Q: What does r2SCAN molecular dynamics give for one impact of a neutral 50 eV Ar atom on reconstructed clean β-Si3N4(0001) (55° off-normal incidence, trajectory 0.82 Å from N 0.5 Å beneath the top and 1.53 Å from Si 1.9 Å beneath the top, 0 K substrate) (remark: not checked against measurements; one trajectory, not a mean)?
A: The number of the slab's bonds left broken between the atoms that remain, after relaxing is 8 and the number of bonds formed in the slab between the remaining atoms after relaxation is 5.

Q: What does r2SCAN molecular dynamics give for one impact of a neutral 50 eV Ar atom on adsorbate-free buckled-dimer Si(100)-p(2×2) surface (incident at 55° from the normal, on a line that passes 0.80 Å from Si at the top and 1.31 Å from Si 1.4 Å below the top, slab at 0 K) (remark: not checked against measurements; not converged with the k-mesh; one trajectory, not a mean)?
A: The number of the slab's bonds left broken between the atoms that remain, after relaxing is 9.

Task: estimate the r2SCAN molecular dynamics result for one impact of a neutral 5 eV Cl atom on isolated graphene monolayer (incident along the normal, aimed at a point 0.1 Å from the highest C atom, on a line that passes 0.10 Å from C at the top and 1.36 Å from C at the top, slab at 0 K) (remark: not checked against measurements; an atom too slow to escape was removed all the same; one trajectory, not a mean).
Answer: no. of slab bonds still broken at the end 0.00

Q: What does r2SCAN molecular dynamics give for one impact of a neutral 50 eV Ar atom on α-quartz SiO2(0001) with 9.7 geminal silanols per nm² after substituting F for 9.7 OH per nm² (normal incidence, aimed 0.1 Å from the highest Si atom, on a line passing 0.91 Å from an F 1.3 Å above the top and 0.10 Å from an Si at the top, slab at 0 K) (remark: not checked against measurements; one trajectory, not a mean)?
A: The number of the slab's bonds left broken between the atoms that remain, after relaxing is 2 and the number of bonds formed in the slab between the remaining atoms after relaxation is 4.

Task: estimate the r2SCAN molecular dynamics result for one impact of a neutral 50 eV Ar atom on clean W(110) (θi = 30° from the normal, impact parameters b1 = 1.73 Å and b2 = 0.96 Å (both top-layer W), Ts = 0 K) (remark: not checked against measurements; one trajectory, not a mean).
Answer: no. of slab bonds still broken at the end 0.00

Task: estimate the r2SCAN molecular dynamics result for one impact of a neutral 50 eV Ar atom on fluorinated m-HfO2(-111) (18.3 F/nm²) (incident at 75° from the normal, on a line that passes 1.62 Å from F 0.6 Å above the top and 1.93 Å from F 1.8 Å above the top, slab at 0 K) (remark: not checked against measurements; one trajectory, not a mean).
Answer: no. of slab bonds still broken at the end 0.00